First-principles data

Si4O5N2 on Si(001), added S atom (bonded to 2 Si at 2.10 to 2.12 Å with an angle of 95°; 4.0 Å into the amorphous Si4O5N2 from the interface) at an N dangling bond (backed by two Si) with S in place of the N (charge 0; 4.0 Å into the amorphous Si4O5N2 from the interface) in a stack
functional: PBEsol ΔSCF on HSE06 geometries
remark: atoms' shifts narrowly missed their lab check; one small model of the interface
Si-VBM-referenced S 2p3/2 binding energy Eb with single-line calibration to experiment: 162.32 eV

hydroxylated α-cristobalite SiO2(101) (single silanols, 4.9 OH/nm²), S atom (in FeHS; bonded to H and Fe; accepting an H bond from O) of the adsorbed product of the step O-Fe(C5H5)* + H2S → O-Fe(SH)* + CpH (earlier: FeCp2 binds at O-H and loses Cp as CpH), adsorbed at an areal density of 0.61/nm²
functional: HSE06 ΔSCF on r²SCAN+rVV10 geometries
remark: its lab check passed, but had no case like this; the product may have lower forms; less sure, as electrons probably drifted into a level that the hole pulls down
S 2p3/2 binding energy (referenced to the vacuum level of the adsorbate-free surface, calibrated to one measured line): 168.06 eV

bare C54-TiSi2(001), S atom (bonded to 2 Si and 2 Ti of the surface) of adsorbed atomic S, coverage 0.64 per nm²
functional: r²SCAN ΔSCF on r²SCAN+rVV10 geometries
remark: its lab check passed, but had no case like this; the thin slab distorts; the surface is metastable, as it has a lower form
EB(S 2p3/2) (EF = 0, calibrated to one experimental line): 162.47 eV

fluorinated (-111) surface of monoclinic HfO2 with 18.3 F atoms per nm², S atom (bonded to H and C, and to Hf of the surface) of intact adsorbed MeSH, adsorbed at an areal density of 0.76/nm²
functional: PBEsol ΔSCF on r²SCAN+rVV10 geometries
remark: its lab check passed, but had no case like this; the surface is metastable, as it has a lower form; a bond of the surface opens
S 2p3/2 binding energy (referenced to the vacuum level of the adsorbate-free surface, calibrated to one measured line): 170.00 eV

adsorbate-free Ru (0001) facet, S atom (bonded to C, and to Ru of the surface) of intact adsorbed COS, adsorbed at an areal density of 0.99/nm²
functional: r²SCAN ΔSCF on r²SCAN+rVV10 geometries
remark: its lab check passed, but had no case like this; at best metastable, as a reacted form is lower
EB(S 2p3/2) (EF = 0, calibrated to one experimental line): 163.63 eV